First-principles data

AlMg4NaP4 (space group C2/m) was studied in r²SCAN, where its ΔE_f equals -0.77 eV/atom. Within r²SCAN+rVV10, Cs2Br3Cl3 (space group Pmc21) is found to have a ΔE_f of -1.28 eV/atom.